Calculations on LuTlSe2 (R-3m) (on the lattice of ScTlSe2) with TASK yield a computed minimum direct energy gap of 3.485 eV.